Simulation summary

Compound, Case, Functional, Remark, Result
the gas-phase oxidative addition Ni(PF3)3 + SiH4 → NiH(SiH3)(PF3)3, -, ωB97X-D3(BJ), "a species has a lower, rearranged form; a species is a high-lying triplet, not what would really form", "Si-H distance (broken bond, in the product) 3.03 Å; Si-H Mayer bond order (broken bond, in the product) 0.00; Ni-Si distance (new bond in the product) 2.34 Å; Ni-Si Mayer bond order (new bond in the product) 0.73; Ni-H distance (new bond in the product) 1.59 Å; Ni-H Mayer bond order (new bond in the product) 0.64"
gaseous SiH2ClI⁺, "doublet, cation of: chloroiodosilane", ωB97X-D3(BJ), -, Si-H distance (center to ligand) 1.464 Å; Si-Cl distance 2.015 Å; Si-I distance 2.537 Å; Cl-Si-H angle 115 degrees; Cl-Si-I angle 91 degrees; H-Si-H angle 119 degrees